{"compound": "Ca2MgNi4Sn3", "space_group": "P-4m2", "method": "GGA-PBEsol", "mean atomic volume [Å3/atom]": 19.1}
{"compound": "Cu3Al5", "space_group": "Pmmm", "method": "r2SCAN meta-GGA", "mean atomic volume [Å3/atom]": 14.0}
{"compound": "TiCo2IrSi5", "space_group": "P3m1", "system": "-0.5% biaxial strain in the (0001) plane", "method": "GGA-PBEsol", "mean atomic volume [Å3/atom]": 13.9}
{"compound": "EuRu4Sb12", "space_group": "Im-3", "method": "GGA-PBEsol", "mean atomic volume [Å3/atom]": 23.4}
{"compound": "MgC2", "space_group": "I4/mmm", "method": "WC", "mean atomic volume [Å3/atom]": 12.0}
{"compound": "Pb5MgSe6", "space_group": "C2/m", "method": "GFN1-xTB (tight binding)", "mean atomic volume [Å3/atom]": 25.0}
{"compound": "Fe3AlInSi3", "space_group": "P-1", "system": "+2% biaxial strain in the (001) plane", "method": "r2SCAN meta-GGA", "mean atomic volume [Å3/atom]": 13.2}
{"compound": "Mn3FePb2F12", "space_group": "C2", "method": "r2SCAN+rVV10", "mean atomic volume [Å3/atom]": 15.1}
{"compound": "K2TeAt6", "space_group": "I4/m", "method": "HSE06 hybrid DFT", "mean atomic volume [Å3/atom]": 46.7}
{"compound": "La3FeO6", "space_group": "Cmc2_1", "method": "PBE+U", "mean atomic volume [Å3/atom]": 16.1}
{"compound": "Co6Mg3Al2Si", "space_group": "Immm", "method": "GGA-PBEsol", "mean atomic volume [Å3/atom]": 11.8}
{"compound": "Mg2ScTaO6", "space_group": "R3", "method": "MACE-MPA-0 (machine-learned potential)", "mean atomic volume [Å3/atom]": 11.3}
{"compound": "Li4OBr2", "space_group": "I4/mmm", "system": "+1% (110) biaxial strain", "method": "HSE06 hybrid DFT", "mean atomic volume [Å3/atom]": 15.2}
{"compound": "Cu3Li", "space_group": "Pm-3m", "method": "r2SCAN-L", "mean atomic volume [Å3/atom]": 11.8}
{"compound": "NiPd7Al8", "space_group": "Cm", "method": "PET-OMat-S (machine-learned potential)", "mean atomic volume [Å3/atom]": 15.3}
{"compound": "W5SiN6", "space_group": "P3m1", "method": "MACE-MPA-0 (machine-learned potential)", "mean atomic volume [Å3/atom]": 11.5}